Computed values

GaBrI2 (Cm, monoclinic); r2SCAN+D3(BJ); E_f -0.9 eV atom⁻¹
Co4NbTaB4 (Cmmm, orthorhombic); PET-OMat-S (machine-learned potential); E_f -0.5 eV atom⁻¹
SnCs2Cl2I2 (I4/mmm, tetragonal); LDA; E_f -1.6 eV atom⁻¹
AuIrBa2N (P4/mmm, tetragonal); optB88-vdW; density of states within about 0.2 eV of the Fermi energy 0.403 states/eV per atom
Pt2RhMo3 (P4/mmm, tetragonal); r²SCAN; atomic volume 15 Å³ per atom
TiRhPtAu (Pmmm), on the lattice of ZrRhPtAu; GGA-PBEsol; Fermi-surface average of vF 2.359 10⁵ m/s
BaRu2P2 (I4/mmm); GGA-PBEsol; density of states within about 0.2 eV of the Fermi energy 0.324 states/eV per atom
MgCd3 (I4/mmm); LDA (remark: doubtful); Fermi-surface average of vF 11.78 10⁵ m/s
SnNbHf (I4/mmm, tetragonal); N12; density of states within about 0.2 eV of the Fermi energy 0.525 states/eV per atom; G_VRH 46.75 GPa; modulus of elasticity (Hill average) 126.5 GPa; C11 168.4 GPa; C12 153.4 GPa; C13 98.50 GPa
Pt2NiIr2 (R-3m, rhombohedral); PET-OMat-S (machine-learned potential); lowest optical-branch frequency at the BZ center (negative for an imaginary mode) 55.85 cm^-1
Zn3YMg2 (P4/mmm, tetragonal); GGA-PBEsol; Drude plasma energy ħω_p averaged over directions 5.438 eV; basal-plane Drude plasma energy ħω_p 5.725 eV; intraband plasma frequency ωp (E ∥ c) 4.811 eV; direction-averaged ρλ 11.54 10⁻¹⁶ Ω m²; ρλ figure of merit for basal-plane transport 10.49 10⁻¹⁶ Ω m²; c-axis resistivity scaling figure of merit (ρ0λ) 14.42 10⁻¹⁶ Ω m²
Sn2AgCa3 (P4/mmm, tetragonal); BEEF-vdW; atomic volume 28 Å³ per atom
Rh3Zn (P4/mmm); PET-OMAD-S (machine-learned potential); atomic volume 13 Å³ per atom
SnCdMgS3 (P3m1, trigonal); GLLB-SC; computed min. direct gap 1.942 eV
SnSi3 (Pmmn, orthorhombic); AM05; computed VBM–CBM gap 0.3 eV
Mn2SrBa2O8 (R-3m, rhombohedral), (0001) biaxial strain, ε = -1.5%; MACE-MPA-0 (machine-learned potential); E_strain 2.449 meV/atom; half-trace of the in-plane stress tensor (compression negative) -1.746 GPa
LuKO2 (P63/mmc, hexagonal); optPBE-vdW; Debye temperature ΘD from the average sound velocity 381.3 K
Pb4Se2TeS (Cm, monoclinic); GAM (remark: doubtful); electron effective mass m* 0.22 mₑ
AgPdSrBa (Amm2, orthorhombic), (001) biaxial strain, ε = +1%; GGA-PBEsol; computed VBM–CBM gap 0.0 eV
SnCo2Mn (Fm-3m, cubic); GGA-PBEsol; lowest optical-branch frequency at the BZ center (negative for an imaginary mode) 208.8 cm^-1
Ba2LaTaO6 (C2/m), -3% biaxial strain in the (001) plane; GGA-PBEsol (remark: without LO-TO splitting); highest Γ-point phonon frequency 787 cm^-1
BiBeO3 (R3, rhombohedral); GGA-PBEsol; lowest optical-branch frequency at the BZ center (negative for an imaginary mode) 55.07 cm^-1
BaSb2Al2O7 (R32, rhombohedral), +1.2% uniaxial deformation along [11-20]; GGA-PBEsol; static k value 9
rhombohedral perovskite AlBiO3, (11-20) biaxial strain, ε = +0.8%; r²SCAN; a-axis length 5.400 Å; unit-cell parameter c 13.46 Å; mass per unit volume 8.369 g/cm3; mean nearest-neighbour distance 1.953 Å; shortest Al–neighbor distance in the first coordination shell 1.871 Å; distance from aluminum to the furthest atom in its first coordination sphere 2.004 Å; vs measured: unstrained AlBiO3 (perovskite, R3c): density = 8.201 g/cm³ (from unit-cell volume); unstrained AlBiO3 (trigonal, R3c): a = 5.375, c = 13.393 Å